First-principles data

amorphous InGaZnO₄, Ga atom (bonded to 4 O; 3.48 Å from the defect) at an O vacancy holding one H (charge +1; as H on metal; the missing O was bonded to 1 In and 3 Ga; nearest metals Ga at 2.0 Å, Ga at 2.3 Å, Ga at 2.4 Å, In at 2.5 Å and Ga at 3.7 Å) by LAK on r2SCAN geometries (remark: such values missed their lab check; a learned potential made the glass) => ⁷¹Ga C_Q 17.4 MHz
electron-impact dissociative attachment of AgCl(NH₃) gas forming Ag(NH₃) and Cl⁻ by r2SCAN-D4//ωB97X-D3(BJ) (remark: not checked against measurements) => E_th (thermochemical, 0 K) 0.66 eV